Simulation summary

PtY₂ (Pnma, orthorhombic), (210) slab by r2SCAN -> adsorption energy of whole CH4 in r2SCAN -0.24 eV
ReDyB₄ (Pbam, orthorhombic), (211) slab by r2SCAN -> adsorption energy of whole CH4 in r2SCAN -0.33 eV
Hf₈C₅ (R-3m, rhombohedral), (01-12) slab by r2SCAN -> adsorption energy of whole CH4 in r2SCAN -0.12 eV
Sc₅O₂ (R-3m, rhombohedral), (01-18) slab by r2SCAN -> adsorption energy of whole CH4 in r2SCAN -0.36 eV